{"formula": "trigonal cadmium zinc telluride CdZnTe2", "sg": "#156", "case": "(0001) in-plane biaxial strain of +1.6%, no out-of-plane cell relaxation", "xc": "GGA-PBEsol", "effective mass of electrons [m₀]": 0.07}
{"formula": "A15 Nb3Pt", "sg": "Pm-3n", "case": "-3% biaxial strain in the (111) plane", "xc": "r²SCAN", "DOS near E_F (about ±0.2 eV) [states/eV per atom]": 1.079, "strain energy E_s [meV atom⁻¹]": 28.84, "mean biaxial stress (tension positive) [GPa]": -9.056}
{"formula": "In4PN3", "sg": "P-43m", "xc": "GFN1-xTB (tight binding)", "Vickers hardness H_V from an empirical formula [GPa]": 3.628, "speed of sound (longitudinal, polycrystalline) [km s⁻¹]": 4.312, "transverse elastic wave velocity in the polycrystal [km s⁻¹]": 2.067, "Debye temperature from elastic constants [K]": 256.4}
{"formula": "orthorhombic titanium palladium silicide TiPdSi2", "sg": "#26", "case": "+2% isotropic strain within the (010) plane", "xc": "PET-MAD-S 1.6 (machine-learned potential)", "volume per atom [A^3/atom]": 14.9}
{"formula": "rhombohedral BInP2", "sg": "#160", "case": "-1.2% isotropic strain within the (0001) plane", "xc": "PBE+D4", "DOS near E_F (about ±0.2 eV) [states/eV per atom]": 0.094}
{"formula": "rhombohedral titanium vanadium tungsten carbide Ti3VWC5", "sg": "#160", "case": "+3% [0001]/[1-100] shear strain", "xc": "GGA-PBE", "mean distance to the closest neighbouring atom [angstrom]": 2.112, "minimum distance from C to its nearest neighbors [angstrom]": 2.074, "first-shell C bond distance (max.) [angstrom]": 2.191}
{"formula": "tetragonal sodium magnesium zinc arsenide Na2MgZnAs2", "sg": "#115", "xc": "GW (G0W0 from LDA)", "calculated electronic band gap [eV]": 1.03}
{"formula": "tetragonal yttrium oxychloride", "sg": "#129", "case": "+3% isotropic strain within the (110) plane", "xc": "PET-OMat-S+D3(BJ) (machine-learned potential)", "strain energy E_s [meV atom⁻¹]": 14.43, "mean biaxial stress (tension positive) [GPa]": 4.310}
{"formula": "Pt4GeSi3", "sg": "R3m", "xc": "MACE-MPA-0 (machine-learned potential)", "ΔE_f [eV atom⁻¹]": -0.46}
{"formula": "rhombohedral As2GaSb", "sg": "#160", "xc": "DFT-LDA", "volume per atom [A^3/atom]": 27.1}
{"formula": "monoclinic GeN2OSi", "sg": "#9", "case": "+2% [100] uniaxial strain", "xc": "GGA-PBE", "first-shell Ge bond distance (max.) [angstrom]": 1.850, "strain averaged over the two transverse directions [%]": -0.429}
{"formula": "rhombohedral BiLuPY", "sg": "#160", "xc": "GGA-PBE", "ρ [g/cm^3]": 8.052, "mean distance to the closest neighbouring atom [angstrom]": 2.888, "lattice parameter a [angstrom]": 4.127, "unit cell dimension c [angstrom]": 21.13, "mean P-site bond distance (CN = 6) [angstrom]": 2.828}
{"formula": "monoclinic O4SiSn", "sg": "#4", "case": "(001) in-plane biaxial strain of +3%, no out-of-plane cell relaxation", "xc": "GGA-PBE", "remark": "doubtful", "directionally averaged hole effective mass (harmonic mean) [m₀]": 3.972}
{"formula": "tetragonal lead niobium zirconium oxide Pb2NbZrO6", "sg": "#123", "case": "(001) in-plane biaxial strain of +2%, no out-of-plane cell relaxation", "xc": "r²SCAN", "DOS near E_F (about ±0.2 eV) [states/eV per atom]": 0.374, "strain energy E_s [meV atom⁻¹]": 13.64, "mean biaxial stress (tension positive) [GPa]": 7.394}
{"formula": "CuSnO2", "sg": "I4mm", "xc": "PBE+D3(BJ)", "softest optical mode frequency at q = 0 (negative if unstable) [cm^-1]": 158.6}
{"formula": "monoclinic mercury manganese oxide Hg2Mn3O8", "sg": "#12", "xc": "GGA-PBE", "remark": "doubtful: it includes the strain energy of another functional's geometry", "ΔE_f [eV atom⁻¹]": -1.22}